Compound  System  Functional  Remark  Result
amorphous In-Ga-Zn oxide (In:Ga:Zn = 3:2:1)  Ga atom (bonded to 4 O at 1.83 to 1.88 Å), defect-free, quenched sample 1  r²SCAN with semicore states  such values missed their lab check; a learned potential made the glass  NQCC C_Q for Ga-71 19.1 MHz
NH3-promoted Si–N hydrolysis of the silicon nitride model cluster SiF3-N(SiH3)2 in water  3 extra explicit H2O, [etchant] = 1 M, associative pathway  LC-ωPBE-D3(BJ)/SMD//B3LYP-D4  this method missed its lab check; the change with temperature is unreliable; ωB97M-V's Si-N barriers are far below those from measured etch rates  log₁₀(k_TST/s⁻¹) per bond (80 °C, [etchant] = 1 M) 4.8